Calculated properties

Calculations on an O vacancy near the interface of amorphous Al₂O₃ on single-layer MoS₂ (3-coordinated site (all Al) in amorphous Al₂O₃, 2.1 Å away from interface 1) with HISS (remark: one site in one model; shallow levels aren't counted; a nearby site is lower; a lower state of another sort isn't counted; includes a wider rearrangement of the stack; a lower structure may be missing) yield a q (stable for all E_F in the 1L-MoS₂ gap) of 2 e. Calculations on a Cl atom (bonded to Ti, and to Al of the surface; one of 2 alike) of intact adsorbed TiCl4 on AlN(0001) slab with three F adatoms per four first-layer Al atoms (θ = 1.00 nm⁻²) with HSE06 ΔSCF on r2SCAN+rVV10 geometries (remark: its lab check passed, but had no case like this; the slab has an unscreened polarization field; the slab's own field lowers the top's lines by roughly 0.55 eV against the substrate's; a bond of the surface opens) yield a Cl 2p3/2 core-level binding energy (CLBE, from the surface's pre-adsorption vacuum level, aligned to one measured peak) of 205.57 eV. With HISS, we obtain for a Pt_Al center in α-aluminum oxide (total spin moment of 0 μB in the +1 charge state and 1 μB in the 0 charge state) a mass-weighted structural difference ΔQ = (Σ m_i ΔR_i²)^½ between charge states +1 and 0 of 1.69 amu^½ Å and a ΔR_max between charge states +1 and 0 of 0.20 angstrom. With CCSD(T)//ωB97X-D3(BJ), we obtain for the gas-phase dissociative ionization e⁻ + MoCpMe(CO) → MoCp(CO) + CH3⁺ + 2 e⁻ (remark: not checked against measurements; some of this molecule's thresholds have a large triples correction; a ground state's spin is unsure) a thermochemical threshold at 0 K of 12.21 eV. With r2SCAN molecular dynamics, we obtain for the recoil ejection of Si from the surface of bare Si(111), with adatoms and rest atoms (2×2) (Si PKA (outermost, 4 Si–Si bonds to the surface), E_PKA = 6.834 eV at 0° to the outward normal, 1.54 nm² cell, 0 K, 1 trajectory) a maximum restoring force on the Si atom of 3.46 eV/Å, an outward z-displacement of Si at max. force of 0.98 angstrom, an angle between the flight direction and the surface normal as the Si comes clear of 7 degrees, a lateral KE of the ejected Si as it comes clear of 0.01 eV, a lattice kinetic energy as the departing Si atom clears the slab of 0.75 eV and a maximum atomic displacement in the slab as the Si atom clears the surface of 0.93 angstrom. With ωB97X-D3(BJ), we obtain for gaseous ScH(tBu)2⁻ (doublet, rearranged, anion of: bis(tert-butyl)hydridoscandium) a Hirshfeld charge on Sc of 0.11 e and a Hirshfeld spin density on Sc of 0.86. With HSE06 ΔSCF on r2SCAN+rVV10 geometries, we obtain for a surface Hf atom (bonded to 6 O, and to O of the adsorbate; 1.9 Å below the adsorbate-free surface's top heavy atom) beside the adsorbed product of the step O-H* + Ti(OiPr)4 → O-Ti(OiPr)3* + iPrOH on hydroxylated m-HfO₂(1̄11) with 2.3 terminal OH, 2.3 bridging OH and 2.3 H₂O per nm² (θ = 0.76 nm⁻²) (remark: its lab check passed, but had no case like this; its calibration, in a metal, may not carry over; the product may have lower forms; less sure for a transition metal in a compound) a Hf 4f7/2 core-level binding energy (CLBE, from the surface's pre-adsorption vacuum level, aligned to one measured peak) of 20.93 eV. Calculations on a surface Si atom (bonded to 3 C, and to Br of the adsorbate; level with the adsorbate-free surface's top heavy atom) beside reacted HBr (split into Br (on Si) and H (on C)) on bare 4H-polytype SiC(112̄0) (θ = 0.93 nm⁻²) with r2SCAN on r2SCAN+rVV10 geometries (remark: other products may be lower) yield a Bader atomic charge q(Si) in the electronic ground state of 2.73 e and a Bader charge on Si in the core-hole state, including the charge of the hole of 1.77 e. With HSE06 hybrid DFT, we obtain for Li on Mg's site next to Na on Mg's site in MgO [Fm-3m] (charge 0, spin 1, about C2v symmetry, nucleus: O with 4 Mg at 2.03 to 2.15 Å and 1 Na at 2.27 Å, with the most spin, mean of 2 alike) (remark: HSE06, which gave the structure, may spread the hole too far) a p-projected spin magnetization within the atom's PAW sphere of 0.581 electrons. Calculations on nitrogen-doped Si₃Ge (P-4m2) containing 1.9×10²⁰ cm⁻³ of substitutional N_Ge (1.56% of that sublattice) (long-range-ordered alloy, q = 0 dopant with periodic images, r2SCAN lattice of the undoped host, site point group m, no SOC) with LAK on r2SCAN geometries (remark: not checked against measurements; another form is close in energy, and other methods may prefer it) yield a dopant-induced shift ΔE of the lowest-lying sublevel of the majority-spin valence-band edge of -0.023 eV, a spectral weight, lowest split VBM level (majority spin) of 61 %, a shift of the second-lowest majority-spin VBM-derived level upon doping of 0.048 eV and a host VBM character of the second-lowest VBM-derived majority-spin level of 31 %. With r2SCAN+rVV10, we obtain for the reaction Hf-O + CH3OH → Hf-OCH3 + H-O of one molecule with one Hf-O bond in amorphous HfSiO4 (at one 2.11 Å bond picked as typical, with the attacked Hf bonded to 6 O, and the leaving O to 1 Si and 2 Hf at angles of 92° and 135° to the bond) (remark: a learned potential made the glass) a zero-point energy correction to the pre-reaction complex energy (relative to the free gas and the empty glass) of 0.17 eV. With rev-vdW-DF2, we obtain for F on S's site in free-standing monolayer WS2 (2H) under 4% biaxial tension (remark: not checked against measurements) a neutral formation energy from F₂ gas and α-S of 0.04 eV. Calculations on a Pd_Ga center in β-gallium(III) oxide (charge -1, spin 1, on the Ga site with 6 O at a mean 2.00 Å, about Cs symmetry, nucleus: O with 3 Ga at 1.84 to 2.03 Å and 1 Pd at 2.17 Å, 2.17 Å from the atom with the most spin, mean of 3 alike) with HSE06 hybrid DFT yield a p-projected spin magnetization within the atom's PAW sphere of 0.069 electrons. With rev-vdW-DF2, we obtain for OH on I-precovered Mo(321) (5.4 I/nm²) (slab area 1.11 × 10⁻¹⁴ cm² per cell) (remark: this method missed its lab check on clean surfaces) a formation energy relative to H₂O(g) and H₂(g) of -1.11 eV and a change in adsorbate binding energy from the clean surface (positive = weakened, negative = strengthened) of 0.70 eV. With HSE06 on r2SCAN geometries, we obtain for a Zn atom (bonded to 4 O at 1.88 to 2.08 Å) in a-InZnO (In:Zn = 1:5) (quenched sample no. 3, free of defects) (remark: such values missed their lab check; a learned potential made the glass) a ⁶⁷Zn quadrupole coupling C_Q (eQV_zz/h) of 48.8 MHz. With harmonic transition-state theory on optB88-vdW//rev-vdW-DF2, we obtain for Ru(cyclo[C(CHCH₃)CHCHCHCHCH])(chd)* dissociation on Ru(0001) (forming Ru(chd)* + cyclo[C(CHCH₃)CHCHCHCHCH]*) (chd: 1,3-cyclohexadiene) (remark: the same calculation in rev-vdW-DF2 missed its lab check on barriers; an adsorbate's ring lies on the surface, and has nearly left its metal; the barrier may be too low, as DFT didn't follow the whole path) a log10(k_f/s⁻¹) at 200 °C of 8.8, a log10(k_f/s⁻¹) at 300 °C of 9.5 and a log10(k_f/s⁻¹) at 400 °C of 9.9.